Simulation summary

monoclinic hafnium(IV) oxide (P2$_{1}$/c), Cu at the Hf position (Cu$_\text{Hf}$), net spin 1 μB at charge 0 and 2 μB at charge -1, in a metastable form at charge -1 by DD-r2SCAN (remark: the same atoms are lower as another defect; the host also self-traps holes; such values missed their lab check) => E$_{em}$^vert (h⁺ capture, initial q = -1) 0.38 eV, vertical optical ionization energy, hole to the valence band, initial charge state 0 2.72 eV